Simulation summary

DFT (r2SCAN) gives Rb3LaF7 (space group Cm) an intraband plasma frequency of 0.93 eV, an rms band velocity at the Fermi level of 1.79 ×10⁵ m/s, a figure of merit ρ0λ of 107 ×10⁻¹⁶ Ω m², a minimum plasma frequency of 0.10 eV, a highest plasma frequency ωp in any direction of 1.60 eV and a resistivity scaling figure of merit ρλ for the best axis of 36.2 ×10⁻¹⁶ Ω m².
DFT (r2SCAN) gives YRh3Cu2 (space group P6/mmm) an intraband plasma frequency of 3.72 eV, an rms band velocity at the Fermi level of 3.14 ×10⁵ m/s, a figure of merit ρ0λ of 12.3 ×10⁻¹⁶ Ω m², a minimum plasma frequency of 3.62 eV, a highest plasma frequency ωp in any direction of 3.90 eV and a resistivity scaling figure of merit ρλ for the best axis of 10.6 ×10⁻¹⁶ Ω m².
DFT (r2SCAN) gives cubic B3Eu4LiN6 (space group Im-3m) an intraband plasma frequency of 0.82 eV, an rms band velocity at the Fermi level of 2.02 ×10⁵ m/s, a figure of merit ρ0λ of 198 ×10⁻¹⁶ Ω m² and a transport spin polarization Pt of 100 %.
DFT (r2SCAN) predicts that tetragonal PV3 (space group I-4) has an intraband plasma frequency of 1.68 eV, an rms band velocity at the Fermi level of 1.36 ×10⁵ m/s, a figure of merit ρ0λ of 25.7 ×10⁻¹⁶ Ω m², a minimum plasma frequency of 1.59 eV, a highest plasma frequency ωp in any direction of 1.83 eV and a resistivity scaling figure of merit ρλ for the best axis of 23.4 ×10⁻¹⁶ Ω m².
r²SCAN+rVV10 gives La4RhSe2S (space group P2/m) an intraband plasma frequency of 2.50 eV, an rms band velocity at the Fermi level of 3.09 ×10⁵ m/s, a figure of merit ρ0λ of 26.0 ×10⁻¹⁶ Ω m², a minimum plasma frequency of 1.91 eV, a highest plasma frequency ωp in any direction of 3.15 eV and a resistivity scaling figure of merit ρλ for the best axis of 17.0 ×10⁻¹⁶ Ω m².
DFT (r2SCAN) predicts that Ag2In5 (space group I4/mmm) has an intraband plasma frequency of 7.79 eV, an rms band velocity at the Fermi level of 11.9 ×10⁵ m/s, a figure of merit ρ0λ of 10.3 ×10⁻¹⁶ Ω m², a minimum plasma frequency of 7.08 eV, a highest plasma frequency ωp in any direction of 8.13 eV and a resistivity scaling figure of merit ρλ for the best axis of 9.57 ×10⁻¹⁶ Ω m².
DFT (r2SCAN) gives orthorhombic NiRhW2 (space group Pmm2) an intraband plasma frequency of 5.52 eV, an rms band velocity at the Fermi level of 5.05 ×10⁵ m/s, a figure of merit ρ0λ of 8.59 ×10⁻¹⁶ Ω m², a minimum plasma frequency of 4.24 eV, a highest plasma frequency ωp in any direction of 6.91 eV and a resistivity scaling figure of merit ρλ for the best axis of 6.04 ×10⁻¹⁶ Ω m².
DFT (r2SCAN) gives hexagonal NiSb2Ti2 (space group P63/mmc) an intraband plasma frequency of 1.60 eV, an rms band velocity at the Fermi level of 2.12 ×10⁵ m/s, a figure of merit ρ0λ of 44.1 ×10⁻¹⁶ Ω m², a minimum plasma frequency of 1.41 eV, a highest plasma frequency ωp in any direction of 1.94 eV and a resistivity scaling figure of merit ρλ for the best axis of 32.0 ×10⁻¹⁶ Ω m².
DFT (r2SCAN) gives rhombohedral Ca3Ni8Y (space group R3m) an intraband plasma frequency of 3.15 eV, an rms band velocity at the Fermi level of 2.45 ×10⁵ m/s, a figure of merit ρ0λ of 13.6 ×10⁻¹⁶ Ω m², a minimum plasma frequency of 3.14 eV, a highest plasma frequency ωp in any direction of 3.15 eV and a resistivity scaling figure of merit ρλ for the best axis of 13.4 ×10⁻¹⁶ Ω m².
DFT (r2SCAN) gives hexagonal Ge3La (space group P63/mmc) an intraband plasma frequency of 5.97 eV, an rms band velocity at the Fermi level of 8.75 ×10⁵ m/s, a figure of merit ρ0λ of 12.9 ×10⁻¹⁶ Ω m², a minimum plasma frequency of 3.78 eV, a highest plasma frequency ωp in any direction of 8.85 eV and a resistivity scaling figure of merit ρλ for the best axis of 6.51 ×10⁻¹⁶ Ω m².
DFT (r2SCAN) predicts that orthorhombic AlCa2Si2 (space group Immm) has an intraband plasma frequency of 3.87 eV, an rms band velocity at the Fermi level of 5.84 ×10⁵ m/s, a figure of merit ρ0λ of 19.8 ×10⁻¹⁶ Ω m², a minimum plasma frequency of 2.00 eV, a highest plasma frequency ωp in any direction of 4.81 eV and a resistivity scaling figure of merit ρλ for the best axis of 13.0 ×10⁻¹⁶ Ω m².
DFT (r2SCAN) predicts that Fe3Co4 (space group R-3m) has an intraband plasma frequency of 6.50 eV, an rms band velocity at the Fermi level of 5.20 ×10⁵ m/s, a figure of merit ρ0λ of 8.69 ×10⁻¹⁶ Ω m², a minimum plasma frequency of 6.30 eV, a highest plasma frequency ωp in any direction of 6.60 eV and a resistivity scaling figure of merit ρλ for the best axis of 8.32 ×10⁻¹⁶ Ω m².
r²SCAN+rVV10 gives Rb4Pu3SnTe8 (space group R-3m) an intraband plasma frequency of 0.56 eV, an rms band velocity at the Fermi level of 0.77 ×10⁵ m/s, a figure of merit ρ0λ of 134 ×10⁻¹⁶ Ω m², a minimum plasma frequency of 0.07 eV, a highest plasma frequency ωp in any direction of 0.68 eV and a resistivity scaling figure of merit ρλ for the best axis of 90.2 ×10⁻¹⁶ Ω m².
DFT (r2SCAN) gives orthorhombic CuV9 (space group Cmmm) an intraband plasma frequency of 5.75 eV, an rms band velocity at the Fermi level of 3.59 ×10⁵ m/s, a figure of merit ρ0λ of 5.86 ×10⁻¹⁶ Ω m², a minimum plasma frequency of 3.80 eV, a highest plasma frequency ωp in any direction of 6.93 eV and a resistivity scaling figure of merit ρλ for the best axis of 4.01 ×10⁻¹⁶ Ω m².
DFT (r2SCAN) predicts that B2 LuRh has an intraband plasma frequency of 4.98 eV, an rms band velocity at the Fermi level of 7.30 ×10⁵ m/s and a figure of merit ρ0λ of 15.0 ×10⁻¹⁶ Ω m².
DFT (r2SCAN) predicts that tetragonal HfScSi4Zr4 (space group P4/m) has an intraband plasma frequency of 2.69 eV, an rms band velocity at the Fermi level of 2.93 ×10⁵ m/s, a figure of merit ρ0λ of 20.9 ×10⁻¹⁶ Ω m², a minimum plasma frequency of 2.41 eV, a highest plasma frequency ωp in any direction of 3.18 eV and a resistivity scaling figure of merit ρλ for the best axis of 15.4 ×10⁻¹⁶ Ω m².
DFT (r2SCAN) gives hexagonal Co3Ga (space group P63/mmc) an intraband plasma frequency of 5.80 eV, an rms band velocity at the Fermi level of 3.50 ×10⁵ m/s, a figure of merit ρ0λ of 7.43 ×10⁻¹⁶ Ω m², a minimum plasma frequency of 5.34 eV, a highest plasma frequency ωp in any direction of 6.62 eV and a resistivity scaling figure of merit ρλ for the best axis of 6.55 ×10⁻¹⁶ Ω m².
DFT (r2SCAN) gives tetragonal CGaMgSc2 (space group P4/mmm) an intraband plasma frequency of 4.03 eV, an rms band velocity at the Fermi level of 4.49 ×10⁵ m/s, a figure of merit ρ0λ of 14.5 ×10⁻¹⁶ Ω m², a minimum plasma frequency of 4.00 eV, a highest plasma frequency ωp in any direction of 4.05 eV and a resistivity scaling figure of merit ρλ for the best axis of 14.3 ×10⁻¹⁶ Ω m².
DFT (r2SCAN) predicts that W2Ni5Ir2 (space group P-1) has an intraband plasma frequency of 3.03 eV, an rms band velocity at the Fermi level of 2.33 ×10⁵ m/s, a figure of merit ρ0λ of 14.0 ×10⁻¹⁶ Ω m², a minimum plasma frequency of 2.78 eV, a highest plasma frequency ωp in any direction of 3.26 eV and a resistivity scaling figure of merit ρλ for the best axis of 12.3 ×10⁻¹⁶ Ω m².
r²SCAN+U+rVV10 gives monoclinic AsCu2F6 (space group C2/c) an intraband plasma frequency of 1.39 eV, an rms band velocity at the Fermi level of 2.07 ×10⁵ m/s, a figure of merit ρ0λ of 53.2 ×10⁻¹⁶ Ω m², a minimum plasma frequency of 0.11 eV, a highest plasma frequency ωp in any direction of 2.37 eV and a resistivity scaling figure of merit ρλ for the best axis of 18.4 ×10⁻¹⁶ Ω m².
DFT (r2SCAN) gives monoclinic Ba8Sr3 (space group C2/m) an intraband plasma frequency of 0.93 eV, an rms band velocity at the Fermi level of 1.87 ×10⁵ m/s, a figure of merit ρ0λ of 119 ×10⁻¹⁶ Ω m², a minimum plasma frequency of 0.83 eV, a highest plasma frequency ωp in any direction of 1.00 eV and a resistivity scaling figure of merit ρλ for the best axis of 106 ×10⁻¹⁶ Ω m².
DFT (r2SCAN) predicts that tetragonal GaMn2Nb (space group P4/mmm) has an intraband plasma frequency of 4.25 eV, an rms band velocity at the Fermi level of 4.13 ×10⁵ m/s, a figure of merit ρ0λ of 11.8 ×10⁻¹⁶ Ω m², a minimum plasma frequency of 3.71 eV, a highest plasma frequency ωp in any direction of 5.17 eV and a resistivity scaling figure of merit ρλ for the best axis of 8.64 ×10⁻¹⁶ Ω m².
DFT (r2SCAN) gives tetragonal CaCr2P2 (space group I4/mmm) an intraband plasma frequency of 3.37 eV, an rms band velocity at the Fermi level of 4.16 ×10⁵ m/s, a figure of merit ρ0λ of 18.4 ×10⁻¹⁶ Ω m², a minimum plasma frequency of 1.97 eV, a highest plasma frequency ωp in any direction of 3.88 eV and a resistivity scaling figure of merit ρλ for the best axis of 13.8 ×10⁻¹⁶ Ω m².
DFT (r2SCAN) predicts that Sc8CTe4Se3 (space group R-3m) has an intraband plasma frequency of 1.97 eV, an rms band velocity at the Fermi level of 3.05 ×10⁵ m/s, a figure of merit ρ0λ of 40.9 ×10⁻¹⁶ Ω m², a minimum plasma frequency of 1.43 eV, a highest plasma frequency ωp in any direction of 2.19 eV and a resistivity scaling figure of merit ρλ for the best axis of 34.3 ×10⁻¹⁶ Ω m².
DFT (r2SCAN) gives orthorhombic Ni2Pt3Rh3 (space group Pmmm) an intraband plasma frequency of 6.09 eV, an rms band velocity at the Fermi level of 4.36 ×10⁵ m/s, a figure of merit ρ0λ of 6.49 ×10⁻¹⁶ Ω m², a minimum plasma frequency of 6.02 eV, a highest plasma frequency ωp in any direction of 6.22 eV and a resistivity scaling figure of merit ρλ for the best axis of 6.17 ×10⁻¹⁶ Ω m².
DFT (r2SCAN) predicts that monoclinic Ag2AuBa8Ir (space group P2/m) has an intraband plasma frequency of 1.93 eV, an rms band velocity at the Fermi level of 3.23 ×10⁵ m/s, a figure of merit ρ0λ of 45.1 ×10⁻¹⁶ Ω m², a minimum plasma frequency of 1.73 eV, a highest plasma frequency ωp in any direction of 2.10 eV and a resistivity scaling figure of merit ρλ for the best axis of 37.8 ×10⁻¹⁶ Ω m².
DFT (r2SCAN) predicts that hexagonal Al9NiSr (space group P63/mmc) has an intraband plasma frequency of 4.46 eV, an rms band velocity at the Fermi level of 7.16 ×10⁵ m/s, a figure of merit ρ0λ of 18.5 ×10⁻¹⁶ Ω m², a minimum plasma frequency of 4.35 eV, a highest plasma frequency ωp in any direction of 4.66 eV and a resistivity scaling figure of merit ρλ for the best axis of 17.7 ×10⁻¹⁶ Ω m².
DFT (r2SCAN) predicts that monoclinic Ba2BiPd6Zn (space group C2/m) has an intraband plasma frequency of 2.31 eV, an rms band velocity at the Fermi level of 3.24 ×10⁵ m/s, a figure of merit ρ0λ of 33.8 ×10⁻¹⁶ Ω m², a minimum plasma frequency of 1.70 eV, a highest plasma frequency ωp in any direction of 2.71 eV and a resistivity scaling figure of merit ρλ for the best axis of 27.0 ×10⁻¹⁶ Ω m².
DFT (r2SCAN) gives MgInGa14 (space group Amm2) an intraband plasma frequency of 7.43 eV, an rms band velocity at the Fermi level of 10.3 ×10⁵ m/s, a figure of merit ρ0λ of 9.80 ×10⁻¹⁶ Ω m², a minimum plasma frequency of 6.26 eV, a highest plasma frequency ωp in any direction of 8.15 eV and a resistivity scaling figure of merit ρλ for the best axis of 8.61 ×10⁻¹⁶ Ω m².
DFT (r2SCAN) predicts that tetragonal AuCu3Sn4Sr2 (space group P-4m2) has an intraband plasma frequency of 5.45 eV, an rms band velocity at the Fermi level of 8.41 ×10⁵ m/s, a figure of merit ρ0λ of 14.4 ×10⁻¹⁶ Ω m², a minimum plasma frequency of 4.53 eV, a highest plasma frequency ωp in any direction of 5.85 eV and a resistivity scaling figure of merit ρλ for the best axis of 12.4 ×10⁻¹⁶ Ω m².
DFT (r2SCAN) gives Fe7GaN2 (space group Fm-3m) an intraband plasma frequency of 3.13 eV, an rms band velocity at the Fermi level of 2.60 ×10⁵ m/s, a figure of merit ρ0λ of 15.9 ×10⁻¹⁶ Ω m² and a transport spin polarization Pt of 22 %.
DFT (r2SCAN) gives monoclinic As2Au2Ba (space group C2/m) an intraband plasma frequency of 3.10 eV, an rms band velocity at the Fermi level of 4.71 ×10⁵ m/s, a figure of merit ρ0λ of 26.3 ×10⁻¹⁶ Ω m², a minimum plasma frequency of 2.49 eV, a highest plasma frequency ωp in any direction of 3.78 eV and a resistivity scaling figure of merit ρλ for the best axis of 19.3 ×10⁻¹⁶ Ω m².